- HfPt<sub>2</sub>Ag (space group P4/mmm, no. 123): HSE06 hybrid DFT formation enthalpy -0.9 eV atom⁻¹
- TiSnO<sub>4</sub> (space group I4<sub>1</sub>md, no. 109): DFT-LDA formation enthalpy -2.7 eV atom⁻¹